Simulation summary

Ti-site vanadium in Hf3TiN4 (Pm-3m) (1 of 4 replaced) was studied in DFT-PBEsol, where its unit-cell parameter a equals 4.433 Å, its mean dopant-site bond length (CN = 6) equals 2.216 Å and its ΔV_atom/V_atom equals -0.191 %.
Within DFT-PBEsol, Fe2GeSi (P21) is found to have a volume of 11.6 Å³ per atom.
Ga3Al2P3As2 (Cm) was studied in PET-OMat-S (machine-learned potential), where its bulk elastic modulus equals 71 GPa.
Hf-site Ti (Ti(Hf)) in L12 HfIr3 (1 of 8 replaced) was studied in LAK, where its density of states within about 0.4 eV of the Fermi energy equals 0.640 states/eV per atom.
Within SevenNet-l3i5 (machine-learned potential), a neutral Ge self-interstitial (Ge(i)) in Ge2SiN4 (Cc) (28-site supercell, all Δμ = 0 relative to the elemental phases) is found to have a defect formation energy of 8.16 eV.
scandium tantalate (ScTaO4) (C2/m) was studied in DFT-PBEsol, where its calculated electronic band gap equals 3.59 eV.
a hexagonal iron germanide(10-10) slab (P6/mmm) (film thickness 5.7 Å) was studied in DFT-PBE, where its density of states within about 0.2 eV of the Fermi energy equals 0.631 states/eV per atom, its spin polarisation near the Fermi level equals -39.87 % and its maximum local spin moment equals 2.114 μ_B.
The neutral Sb vacancy (V(Sb)) in InAlPSb (R3m) (cell size N_atoms = 28) was studied in DFT (LDA), where its density of states within about 0.4 eV of the Fermi energy equals 0.168 states/eV per atom.